formula  system  theory  remark  molecular adsorption energy (negative if bound) [eV]
OH-terminated amorphous SiO$_{2}$ (4.1 OH nm⁻²)  tetrakis(dimethylamido)hafnium adsorbed on a full inhibitor layer of dichlorodimethylsilane (bound by SiMe2Cl2 + H* → SiC2H6Cl* + HCl; 2.8 per nm²), 1.45 nm² supercell  optB88-vdW//r2SCAN+rVV10  not checked against measurements; one patch of a glass that a learned potential made; the slab has a lower form  -0.93